Q: What does r²SCAN on r²SCAN+rVV10 geometries give for a surface Hf atom (bonded to 6 O; 0.9 Å below the adsorbate-free surface's top heavy atom) beside reacted SiF4 (split into F3Si (on Hf and O) and F (on Hf)) on bare, unpassivated (001) surface of the monoclinic polymorph of HfO2 (coverage 0.95 per nm²) (remark: the surface is metastable, as it has a lower form; other products may be lower)?
A: The Bader charge of Hf (ground state) is 2.62 e and the Bader charge of Hf (with the core hole, counting its charge) is 2.77 e.